First-principles data

GaAs (space group F-43m), cleavage on the (110) plane, cut between atomic planes 2.00 Å apart, with Ga and As outermost on both sides / r2SCAN (remark: not checked against measurements) / relaxed work of separation (both faces together, in the 1×1 cell): 1.431 J/m² / rigid work of separation (both faces together, unrelaxed): 2.50 J/m² / peak traction (in rigid separation): 16.5 GPa / opening at the peak traction: 0.6 Å / rigid work of separation per broken bond: 1.77 eV
dissociation of adsorbed CH2CO into adsorbed CHCO and H on Rh(111) / r2SCAN+rVV10//rev-vdW-DF2 (remark: not checked against measurements; the slab's lower magnetic state isn't used) / reaction energy (each species adsorbed separately): -0.14 eV
GaN(0001), with three Cl for every four top Ga atoms / HSE06//r2SCAN+rVV10 (remark: the slab has an unscreened polarization field; a thin slab's edges, which may be those of its other face) / valence band maximum relative to the vacuum level: -8.45 eV / conduction band minimum relative to the vacuum level: -5.04 eV
IrSi (space group Pnma, no. 62), 0.2 at.% excess Si / RPBE + transition-state theory with r2SCAN vibrations (remark: the same calculation in r2SCAN missed its lab check on diffusion in compounds; the perfect crystal would probably distort at 0 K; the crystal distorts easily, so it may depend on the cell; may not be converged with the cell's size; a lower path may exist) / Arrhenius activation energy at 300 °C of the net-transport (not tracer) diffusivity of Si (along b): 1.85 eV / log10 of the net-transport (not tracer) diffusivity of Si in cm²/s at 100 °C (along b): -29.8 / log10 of the net-transport (not tracer) diffusivity of Si in cm²/s at 300 °C (along b): -21.0 / log10 of the net-transport (not tracer) diffusivity of Si in cm²/s at 400 °C (along b): -18.6
surface reaction Mo((CH3)3CN)(NH3)(ads) → Mo(NH3)(ads) + (CH3)3CN(ads) on Mo/N-terminated β-Mo2N(001) / optB88-vdW//rev-vdW-DF2 (remark: this method puts whole depositions too far uphill) / reaction energy (each species adsorbed separately): 0.19 eV
silicon (100) surface, 2×1 dimer reconstruction, with one hydrogen atom on each dimer atom, (cyclopentadienyl)tris(dimethylamido)hafnium adsorbed, 1.18 nm² cell / r2SCAN+rVV10 / shortest distance from the molecule's N to the surface's H: 2.52 Å
amorphous InGaZnO_x (In/Ga/Zn molar ratio 1/3/6), O atom (neighbours Zn at 1.91 Å (which has 4 O), Zn at 1.92 Å (4 O), Zn at 2.02 Å (4 O), Zn at 2.16 Å (4 O); 2.51 Å from the defect) at an O vacancy holding two H (charge 0; as two H on metals; the missing O was bonded to 1 Ga and 3 Zn; nearest metals Ga at 1.9 Å, Zn at 2.0 Å, Zn at 2.0 Å, Zn at 2.3 Å and Ga at 3.4 Å) / LAK ΔSCF on r2SCAN geometries (remark: not checked against measurements; a learned potential made the glass) / core-level O 1s binding-energy shift (relative to its element's mean in the defect-free film): -0.62 eV
TS of the protolysis SiH2Cl2(g) + CH3OH(g) → SiH2ClOCH3(g) + HCl(g), singlet path / ωB97X-D3(BJ) / H-Cl distance (forming bond): 1.73 Å / H-Cl Mayer bond order (forming bond): 0.36
dual cation-doped m-Hf0.5Zr0.5O2 (P21/c) with Y on 3.12% and Gd on 3.12% of cation sites and charge-compensating vacancies on 1.56% of O sites, stress-free, one quasi-random Hf15Zr15YGdO63 cell / HSE06 / mean static permittivity (at fixed strain): 17.9 / lowest principal static permittivity (at fixed strain): 15.5 / middle principal static permittivity (at fixed strain): 18.4 / highest principal static permittivity (at fixed strain): 19.9
amorphous InGaZnO_x (In/Ga/Zn molar ratio 3/1/1), O atom (bonded to 4 In; 3.29 Å from the defect) at an O vacancy (charge 0; the missing O was bonded to 2 In and 1 Zn; nearest metals In at 1.3 Å, In at 2.2 Å, Zn at 2.8 Å, Ga at 3.2 Å and In at 3.5 Å) / r2SCAN (remark: such values missed their lab check; a learned potential made the glass; includes a lasting rearrangement of the glass) / quadrupole coupling C_Q of ¹⁷O: 2.62 MHz / field-gradient asymmetry η: 0.48
F in place of one Mo atom 4.0 Å below the stepped Mo(321) surface, F relaxes off the site / rev-vdW-DF2 / height of F above the clean surface's top atoms: -4.52 Å / displacement of F from the lattice site: 1.04 Å / distance from F to the nearest Mo: 2.21 Å / Bader charge of F: -0.78 e / largest displacement of a host atom: 0.09 Å
reactant complex of the gas-phase reaction Si(CH3)3(N(CH3)2) + Si(OH)(OSiH3)3 → Si(CH3)3(OSi(OSiH3)3) + HN(CH3)2, singlet; second reactant: a molecular model of a lone silanol; surface modeled: silica / PW6B95-D3(BJ)//ωB97X-D3(BJ) (remark: not checked against measurements) / enthalpy at 298 K relative to the separated reactants: -50.0 kJ/mol
isolated neutral Al–K atom pair, lowest electronic state found, spin-unrestricted / scalar-relativistic r2SCAN / net number of unpaired spins (2.2 Å apart): 2 / net number of unpaired spins (2.4 Å apart): 2 / net number of unpaired spins (2.6 Å apart): 2 / net number of unpaired spins (2.8 Å apart): 2
ring-closed CH(CH2CH3)CH2CH2CH2CH2 adsorbed on the aluminum-terminated (100) face of RuAl / rev-vdW-DF2 (remark: this method missed its lab check) / adsorption energy (negative if bound): -0.57 eV / formation energy (against CH4(g) and H2(g)): 4.07 eV
Ru(0001) (clean surface), bis(cyclopentadienyl)ruthenium adsorbed on a full inhibitor layer of butanal (bound by butanal → C4H7O* + ½ H2; 3.8 per nm²), less one molecule per cell,, 1.57 nm² cell / optB88-vdW//r2SCAN+rVV10 (remark: not checked against measurements) / molecular adsorption energy (negative if bound): -1.02 eV
gaseous RhOI, name: iodooxorhodium / ωB97M-V//ωB97X-D3(BJ) / ground-state spin multiplicity: 3